Computed values

HSE03 predicts that the neutral titanium vacancy in TiV₃ (Fm3̄m) (supercell size: 32 atoms) has a density of electronic states g(E) within roughly 0.4 eV on either side of the Fermi level of 1.315 states/eV per atom.
HISS gives Se substituting for I in a sheet of SrHI (1 in 8) (remark: doubtful) a VBM depth below vacuum of 7.5 eV.
optB88-vdW predicts that the Cs₂PdHgCl₆(100) surface (I4/mmm) (d_slab = 14.8 Å) (remark: doubtful: it includes the strain energy of another functional's geometry) has a surface energy σ of 0.3 J m⁻².
LDA gives the (111) surface of AuGa2 (Fm-3m) (7.0 Å film) an electron work function of 4.4 eV.
HSE06 gives GaO (P4₁2₁2) a calculated direct gap Eg,dir of 4.918 eV.
PET-MAD-S 1.6+D3(BJ) (machine-learned potential) predicts that In₆GaP₃Sb₄ (Cm) has an E_form of -0.2 eV atom⁻¹.
HSE06 predicts that ordered CdSe₀.₂₅S₀.₇₅ (Amm2) has a calculated bandgap of 2.0 eV.
GGA-PBEsol predicts that the (10-10) surface of NaGeSb (P63mc) (13.9 Å film) has a mean nearest-neighbour distance of 2.826 Å, a slab thickness between the outermost nuclei of 13.48 Å and a shortest interatomic distance d_min of 2.649 Å.
GGA-PBEsol predicts that Ti substituting for Zr (3-fold site) in Zr3AlC2 MAX phase (P63/mmc) (1 in 24) has a ΔE_sub of 0.1 eV.
vdW-DF3-opt1 gives the (0001) surface of Ta2WCo9 (P-3m1) (18.6 Å film) a density of electronic states g(E) within roughly 0.2 eV on either side of the Fermi level of 1.184 states/eV per atom.
HSE06 gives a bismuth atom occupying a silicon lattice site in chalcopyrite MgSiP₂ (1 out of 10) an a-axis lattice constant of 5.733 Å, a c of 10.42 Å, an average distance from the dopant site to its 4 nearest neighbors of 2.653 Å and an atomic volume change ΔΩ/Ω0 of 2.901 %.
r²SCAN gives a carbon atom occupying a nitrogen lattice site (site 5 of 5) in Ga₄Al₂N₅As (P3m1) (1 out of 15) a density of electronic states g(E) within roughly 0.4 eV on either side of the Fermi level of 0.040 states/eV per atom.
PET-MAD-S 1.6 (machine-learned potential) predicts that a neutral zinc antisite on the magnesium site in SrMg₂Zn₉ (C2/m) (36-atom cell, chemical potentials of the pure elements) has an E_f of 0.8 eV.
LDA predicts that CaCoNiGe2 (I-4m2) has a density of electronic states g(E) within roughly 0.4 eV on either side of the Fermi level of 0.733 states/eV per atom, a spin polarization near the Fermi level of -1.46 % and a largest atomic spin magnetic moment of 0.255 Bohr magnetons.
HSE06 gives a manganese atom occupying a magnesium lattice site (next to 4 Ir, 4 Li and 6 Mg) in Li₂MgIr (P4̄3m) (1 out of 8) a density of electronic states g(E) within roughly 0.4 eV on either side of the Fermi level of 0.264 states/eV per atom, a spin polarization near the Fermi level of 1.75 %, a total spin moment ms of the cell of 4.497 Bohr magnetons and a largest atomic spin magnetic moment of 4.298 Bohr magnetons.
In the lab, TeSeO4 (Cc) shows a density of 4.927 g/cm³ (X-ray diffraction). r²SCAN gives TeSeO₄ (Ima2) a mass density of 4.791 g/cm^3, a mean nearest-neighbour distance of 1.776 Å, an a-axis lattice constant of 6.745 Å, a b lattice parameter of 12.55 Å, a c of 4.430 Å and an average distance between Se and its 3 nearest neighbours of 1.719 Å.